At the PBE level, a free-standing 2D crystal of WV₂S₆ (in the WMo₂S₆ lattice) shows a mean nearest-neighbour distance of 2.362 Å, a distance between the outermost atomic planes of 3.099 Å and an average of the 6 shortest interatomic distances from the V site of 2.359 Å.
According to PBEsol, ordered Hf₀.₂₅Ti₀.₇₅O₂ (space group P4̄2m) (remark: without LO-TO splitting) has a maximum zone-center phonon frequency (no LO-TO splitting) of 777 cm⁻¹.
According to PBE, a free-standing 2D crystal of H₄MgCdO₄ has an ionization potential of 4.13 eV.
According to PBEsol, SrMnSbF (space group P4/nmm) (biaxial ε∥ = +0.75%, (001) plane) has a largest local spin magnetic moment μ_spin of 3.532 μ_B, an elastic strain energy of 0.469 meV atom⁻¹ and an average in-plane stress (tensile positive) of 0.539 GPa.